Calculations on Au on the Mo site (Au_Mo) in 2H-molybdenum disulfide with HSE06 yield a d_min(Au–S), q = 0 of 2.34 Å, an Au dopant offset from the lattice site at q = 0 of 0.52 Å, a d_min(Au–S), q = -1 of 2.34 Å, an Au dopant offset from the lattice site at q = -1 of 0.55 Å, a d_min(Au–S), q = -2 of 2.33 Å and an Au dopant offset from the lattice site at q = -2 of 0.56 Å.